DFT results

| formula | symmetry | system | theory | remark | result |
|---|---|---|---|---|---|
| cubic BN (F-43m) doped with C on 1.56% of the N sites (1.3×10²¹ cm⁻³) | - | without spin-orbit coupling, r2SCAN cell size and shape kept as before doping, periodically spaced neutral dopants, local point group 3m | r2SCAN | not checked against measurements; another form is close in energy, and other methods may prefer it | shift on doping of the fourth-lowest level into which the valence band edge splits (minority spin) 0.909 eV; spectral weight of the fourth-lowest level into which the valence band edge splits (minority spin) 12 % |
| amorphous gallium-zinc oxide (1:2 Ga:Zn) | - | Zn atom (with a share of the trapped electrons; neighbours O at 1.96, 2.01 and 2.16 Å; nearest metal Ga at 2.61 Å; 1.9 Å from the defect) at an O vacancy holding one H (charge -1; as H on metal; the missing O was bonded to 1 Ga and 3 Zn; nearest metals Ga at 1.7 Å, Zn at 1.9 Å, Zn at 2.1 Å, Zn at 2.3 Å and Ga at 3.5 Å) | HSE06 ΔSCF on r²SCAN geometries | not checked against measurements; a learned potential made the glass; metals trap two of the electrons, and in HSE06 such forms are almost never as stable as charge +1; without the cell's charged background, about 0.2 eV higher per unit of positive charge | Zn 2p XPS binding energy shift vs. the mean over Zn atoms in the defect-free film -0.16 eV |
| Br-terminated Si(111) with one Br per top-layer Si atom | - | etch step (*Si)3SiBr + Cl(g) → Si-Cl-Si, with the radical bridging the two atoms whose bond has parted (Cl• breaking the Si-Si back bond), 1.15 nm² surface cell | r²SCAN+rVV10 | not checked against measurements; without the halogen atom's spin-orbit coupling | E_rxn at the lowest-energy site found, separated reactants → product 0.44 eV |
| zinc blende CdTe | F-43m, #216 | Br_Te defect, at the chemical-potential limit giving the lowest formation energy, Δμ(Br) = -1.57 eV, Δμ(Te) = -1.03 eV (elemental references) | r²SCAN+rVV10 with HSE06 band edges | not checked against measurements | E_form at the VBM (q = +1) -0.56 eV; E_form at the VBM (q = -1) 3.03 eV; E_form (EF at midgap) 0.23 eV |
| Ta | P42/mnm, #136 | He_i defect, alternative low-energy site, He coordinated by 4 Ta, 1.83 Å from the nearest ideal Ta position | RPBE on rescaled r²SCAN geometries | not checked against measurements | ZPE-uncorrected site energy measured from the r2SCAN-preferred helium site (4-fold coordinated by tantalum) -0.01 eV |
| alpha-quartz SiO2 | P3221 | Al on Si's site next to C on Si's site, net spin 1 μB at charge 0 and 0 μB at charge -1 | r2SCAN | from an extrapolated curve; such values missed their lab check | lattice relaxation energy in charge state 0, starting from the relaxed structure of charge state -1 1.03 eV |
| reaction SiH3Cl* → SiH2Cl* + H* on Ru/Si-terminated CsCl-type RuSi(110) with 2.1 trimethylenemethane (tmm) per nm² preadsorbed | - | 0.97 nm² cell, tmm: trimethylenemethane | harmonic transition-state theory on optB88-vdW//rev-vdW-DF2 | the same calculation in rev-vdW-DF2 missed its lab check on clean surfaces' barriers | log10 of the reverse rate coefficient in s⁻¹ per surface site at 300 °C, for unit coverages of the reacting species 9.3; common logarithm of the reaction probability per surface collision from the gas phase at 300 °C, layer blocking not included 0.0 |
| IrSi | Pnma | Pd migration by the vacancy mechanism, on Si's site, paired with a vacancy of Si, axes b < a < c | PBEsol on r²SCAN geometries | not checked against measurements | solute–vacancy binding enthalpy at 0 K (positive when the pair is bound) 0.33 eV |
| amorphous-phase Ga2O3 | - | Ga atom (bonded to 4 O and 1 H; to 4 O without the defect; 1.90 Å from the defect) at an O vacancy with one H 2.3 Å away (charge -1; as H on metal; the missing O was bonded to 3 Ga; the metals nearest to the vacant site are Ga at 1.0 Å, Ga at 1.7 Å, Ga at 3.0 Å, Ga at 3.5 Å and Ga at 3.6 Å) | r2SCAN | not checked against measurements; a learned potential made the glass; metals trap two of the electrons; includes a lasting rearrangement of the glass; without the cell's charged background, about 0.2 eV higher per unit of positive charge; with the core hole its sign may differ | initial-state gallium 1s core-electron binding energy minus its mean value in the film without defects -0.59 eV; initial-state gallium 1s core-electron binding energy minus that of the same atom without the defect -0.50 eV |
| rutile SnO2 | - | Cr_Sn defect, neutral charge state, spin moment 2 μB, defect density 1×10²⁰ cm⁻³, orientationally averaged | PBEsol (partly with r²SCAN force constants) + T-matrix and Boltzmann transport | the same calculation in r2SCAN missed its lab check; leaves out scattering by the defect's spin or reorientation; sensitive to a small gap between the defect's levels | relative decrease in lattice thermal conductivity κL at 300 K 17 %; defect contribution to the thermal resistivity at 300 K 5.2 m K/kW |
| amorphous phase of In-Ga-Zn-O with 1:1:2 cation stoichiometry | - | metal with a share of the trapped electrons at an O vacancy (charge 0) | HSE06 ΔSCF on r²SCAN geometries | not checked against measurements; a learned potential made the glass; some sites may ionize in a larger cell; some sites include a lasting rearrangement of the glass | average Zn 2p chemical shift at 10 zinc sites from the mean zinc binding energy in the defect-free film -0.19 eV; Zn 2p CLS (min. of 10 Zn sites, site BE minus average Zn BE in the defect-free film) -0.63 eV; Zn 2p binding energy minus its mean over Zn atoms in the defect-free film, highest of 10 sites where the atom in question is Zn 0.23 eV; site-to-site variation (1σ) in the Zn 2p core-level shift across the 10 sites where the atom in question is Zn 0.29 eV |
| ZrSi2 | Cmcm, #63 | vacancy-assisted Ru migration, on Zr's site, paired with a Zr vacancy, axes c < a < b, rich limits from the pure elements or spontaneous vacancy formation, competing phases ignored | RPBE on r²SCAN geometries | the same calculation in r2SCAN missed its lab check; diffusion in real samples may be far faster | activation energy for diffusion including vacancy formation in the zirconium-rich limit 6.36 eV; activation energy for diffusion including vacancy formation in the silicon-rich limit 4.70 eV |
| CO-precovered Ir(111) (7.8 CO per nm²) with adsorbed HCOOH | - | surface cell area 1.03 nm² | rev-vdW-DF2 | this method missed its lab check on clean surfaces | adsorbate binding energy (negative = attractive) -0.51 eV; ΔE_ads relative to the clean surface (positive = weaker adsorption) 0.23 eV |
| MoOCl3 on Zn/Mo(110) at an Zn precoverage of 14.3 atoms/nm² | - | surface cell area 1.12 nm² | RPBE//rev-vdW-DF2 | the same calculation in rev-vdW-DF2 missed its lab check on clean surfaces; an adsorbed state may be short-lived; it may split as it lands | ΔE_ads relative to the clean surface (positive = weaker adsorption) 2.75 eV |
| amorphous phase of In-Ga-Zn-O with 1:2:1 cation stoichiometry | - | 18 In atoms, quenched structure 8, no defects | r2SCAN | not checked against measurements; a learned potential made the glass | σ of the initial-state In 1s CLS over atoms 0.30 eV; initial-state min(EB) − ⟨EB⟩ for In 1s -0.43 eV; highest initial-state In 1s binding energy minus the mean for the same atoms 0.61 eV |
| bare anatase TiO2(101) | - | Ta atom (bonded to 5 Cl, and to O of the surface) of intact adsorbed TaCl5, coverage 0.86 per nm² | HSE06 ΔSCF on r²SCAN+rVV10 geometries | its lab check passed, but had no case like this; its calibration, in a metal, may not carry over; less sure for a transition metal in a compound | EB(Ta 4f7/2) (adsorbate-free surface E_vac = 0, calibrated to one experimental line) 32.37 eV |